First-principles data

Crystal & System & Functional & Remark & Result \\
\hline
amorphous SiO$_2$ with 4.1 OH groups/nm² & C atom (in C6H15O3Si; bonded to 2 H, O and C; one of 3 alike) of the adsorbed product of the step O-H* + Si(OEt)4 → O-Si(OEt)3* + EtOH, areal coverage of 0.69 per square nanometer & HSE06 ΔSCF on r2SCAN+rVV10 geometries & its lab check passed, but had no case like this; one small patch, and a learned potential made the glass; the surface is metastable, as it has a lower form; the product may have lower forms & C 1s core ionization energy (relative to the vacuum level of the surface with no adsorbate, calibrated using one experimental peak) 292.09 eV \\
bare Ru(0001) & C atom (in CH3; bonded to 3 H, and to 3 Ru of the surface) of the adsorbed product of the step OMe* → O* + CH3* (earlier: OMe is adsorbed alone), coverage 0.99 per nm² & PBEsol ΔSCF on r2SCAN+rVV10 geometries & the product may have lower forms & C 1s BE (vs. E$_F$, one-point calibration to experiment) 284.23 eV \\
β-Si3N4(0001) with 6.0 F and 6.0 NH per nm² & C atom (in CH3; bonded to 3 H, and to Si of the surface) of reacted AlMe2(OiPr) (split into C4H10AlFO (with F from the slab, on F) and CH3 (on Si)), areal coverage of 0.67 per square nanometer & PBEsol ΔSCF on r2SCAN+rVV10 geometries & its lab check passed, but had no case like this; other products may be lower & C 1s core ionization energy (relative to the vacuum level of the surface with no adsorbate, calibrated using one experimental peak) 289.22 eV \\
Mo(110) with half a monolayer of O adsorbed at three-fold hollows in a (2×1) pattern & C atom (bonded to H, 2 C and Hf; one of 10 alike) of intact adsorbed HfCp2Me2, areal coverage of 0.89 per square nanometer & PBEsol ΔSCF on r2SCAN+rVV10 geometries & its lab check passed, but had no case like this; at best metastable, as a reacted form is lower; the hole is probably overscreened in this small cell; a charge-transfer final state, so the main line may lie higher & C 1s BE (vs. E$_F$, one-point calibration to experiment) 285.34 eV \\
hydroxylated w-ZnO(0001) with a bridging OH coverage of 5.6 nm⁻² & C atom (in CH3; bonded to 3 H, and to Zn of the surface) of reacted InMe3 (split into C2H6In (on O) and CH3 (on Zn)), areal coverage of 0.92 per square nanometer & PBEsol ΔSCF on r2SCAN+rVV10 geometries & its lab check passed, but had no case like this; the slab has an unscreened polarization field; the slab's own field lowers the top's lines by roughly 0.2 eV against the substrate's; other products may be lower & C 1s core ionization energy (relative to the vacuum level of the surface with no adsorbate, calibrated using one experimental peak) 286.30 eV \\
clean Si(100)-p(2×2) with buckled dimers & C atom (in CH3; bonded to 3 H, and to Si of the surface) of reacted AlMeCl2 (split into AlCl2 (on Si) and CH3 (on Si)), areal coverage of 0.85 per square nanometer & PBEsol ΔSCF on r2SCAN+rVV10 geometries & its lab check passed, but had no case like this; other products may be lower & C 1s core ionization energy (relative to the vacuum level of the surface with no adsorbate, calibrated using one experimental peak) 288.85 eV \\
hydroxylated α-Al$_2$O$_3$(0001) surface with 15.3 bridging OH groups per nm² & C atom (bonded to 3 H and C; one of 4 alike) of intact adsorbed Zr(NEtMe)4, areal coverage of 0.73 per square nanometer & PBEsol ΔSCF on r2SCAN+rVV10 geometries & its lab check passed, but had no case like this & C 1s core ionization energy (relative to the vacuum level of the surface with no adsorbate, calibrated using one experimental peak) 289.01 eV \\
clean TiN(100) surface & C atom (in C5H2F5O2; bonded to 3 F and C) of reacted hexafluoroacetylacetone (enol) (split into C5H2F5O2 (on Ti) and F (on Ti)), areal coverage of 0.86 per square nanometer & PBEsol ΔSCF on r2SCAN+rVV10 geometries & its lab check passed, but had no case like this; other products may be lower & C 1s BE (vs. E$_F$, one-point calibration to experiment) 291.91 eV \\
bare monoclinic HfO2(-111) & C atom (bonded to 3 H and In, and to Hf of the surface) of intact adsorbed InMe3, coverage 0.76 per nm² & HSE06 ΔSCF on r2SCAN+rVV10 geometries & its lab check passed, but had no case like this & C 1s core ionization energy (relative to the vacuum level of the surface with no adsorbate, calibrated using one experimental peak) 288.63 eV \\